DFT results

| Crystal | Space group | Case | Functional | Remark | Result |
|---|---|---|---|---|---|
| Hf2RhAu3 | P4mm | - | HSE | - | lowest q = 0 optical phonon frequency ν_opt (minus sign if imaginary) 70.73 cm⁻¹ |
| Sc3In2AlN6 | P2/m | - | DD-PBE0 | - | calculated lowest direct band-gap energy E_dir 1.651 eV |
| Au-Ag compound Au₃Ag₂ | C2/m, monoclinic | at a pressure of 2 GPa | r²SCAN | - | lowest q = 0 optical phonon frequency ν_opt (minus sign if imaginary) 61.76 cm⁻¹ |
| Ca3Cu2Ga | P4/mmm | - | MACE-MPA-0 (machine-learned potential) | without LO-TO splitting | ω_max(Γ) 174 cm⁻¹ |